Computed values

We ran CCSD(T)//PBE0-D3(BJ) on the gas-phase reaction P(NEt2)3 → P(NHEt)(NEt2)2 + C2H4 (remark: not checked against measurements) and found that its reaction enthalpy at 298 K is 72.1 kJ/mol.
We ran PBE0-D3(BJ)//ωB97X-D3(BJ) on the gas-phase dissociative ionization e⁻ + RuCp(dmpd) → RuCp⁺ + dmpd + 2 e⁻ (dmpd: 2,4-dimethylpentadienyl) (remark: not checked against measurements) and found that its thermochemical threshold energy at 0 K is 10.78 eV.
We ran LAK on r2SCAN geometries on an O atom (neighbours Ga at 1.85 Å (which has 4 O), Zn at 2.07 Å (4 O), In at 2.12 Å (4 O), Zn at 2.38 Å (5 O); 2.14 Å from the defect) at an O vacancy (charge +1; the missing O was bonded to 2 In, 1 Ga and 1 Zn; nearest metals In at 2.1 Å, In at 2.2 Å, Ga at 2.4 Å, Zn at 2.5 Å and In at 3.2 Å) in InGaZnO4 (amorphous) (remark: a learned potential made the glass; this form is never the stable one in HSE06) and found that its net s spin on the atom (in its PAW sphere) is 0.007 electrons and its net p spin on the atom (in its PAW sphere) is 0.068 electrons.
When the gas-phase ion-pair formation e⁻ + WCp(CO)2(NO) → WCp(CO)(NO)⁻ + CO⁺ + e⁻ is calculated with r2SCAN-D4//ωB97X-D3(BJ) (remark: not checked against measurements), the thermochemical threshold energy at 0 K is 15.12 eV.